First-principles data

Crystal; Space group; System; Method; Remark; Result; observed
TeV3; Pm-3n; substitutional I on the Te site (I_Te), 1 in 8; optB88-vdW; -; mean density of states in a window of roughly ±0.4 eV centred on EF 0.695 states/eV per atom; -
Mo3S3I; R-3; -; DFT (r2SCAN); -; "lattice constant a 9.744 Å; c-axis lattice parameter 10.53 Å"; a = 9.64, c = 10.44 Å
Mn2NPY(100) surface; Cmcm; 3.6 Å film; r2SCAN+rVV10; -; "degree of spin polarisation around EF 19.24 %; largest local spin magnetic moment μ_spin 3.793 Bohr magnetons"; -
ScNi4As2; P42/mnm; -; HISS; -; mean density of states in a window of roughly ±0.4 eV centred on EF 0.456 states/eV per atom; -
Mg3Nb6O11; P-3m1; -; hybrid DFT (HSE06); -; "theoretical largest energy gap near the Fermi level 1.223 eV; theoretical HOMO-LUMO gap 1.223 eV"; -
C54 Si2Ti; -; substitutional Mg on the Si site (MgSi), 1 in 24; BEEF-vdW; -; mean density of states in a window of roughly ±0.4 eV centred on EF 0.427 states/eV per atom; -
ordered HfS1.4Se0.6; Cm; free-standing 2D crystal, 2 layers; HSE06+D3(BJ); doubtful; CBM effective mass 0.43 mₑ; -
AlPt3; Pm-3m; -; PET-OMat-S (machine-learned potential); -; "polycrystalline P-wave velocity 4.362 km s⁻¹; polycrystalline transverse sound velocity 2.152 km s⁻¹; Debye temperature from elastic constants 291.4 K"; -
GeHf4Si3Ti2; Cm; -; DFT (r2SCAN); -; "density 9.133 g/cm3; mean nearest-neighbor separation 2.541 Å; lattice constant a 10.89 Å; lattice parameter b 3.765 Å; c-axis lattice parameter 9.722 Å; β (conventional cell) 118.2 deg"; -
AuBa2BrO2; R-3m; neutral Br vacancy (VBr), 24-atom cell, from the pure elements; DFT-PBEsol; -; E_f 4.2 eV; -
AlAs2Ga4P3; R3m; substitutional In on the Ga site (InGa) (site 1 of 4), 1 in 16; WC; doubtful: it includes the strain energy of another functional's geometry; substitution energy 0.5 eV; -
MnO8RuSr4; Cmmm; substitutional S on the O site (SO) (next to 1 Mn), 1 in 16; hybrid DFT (HSE06); "not the ground state; doubtful: it includes the strain energy of another functional's geometry"; substitution energy 2.1 eV; -